First-principles data

Dy2Mg2AuGe3 in P63/mmc by r2SCAN meta-GGA (remark: 4f levels left out) => calculated band-gap energy 0.00 eV
TiFeGe in No. 62, no spin by r2SCAN meta-GGA => crystal density 7.13 g/cc, cohesive energy per atom 4.79 eV atom⁻¹, total DOS at the Fermi energy 0.141 per eV per atom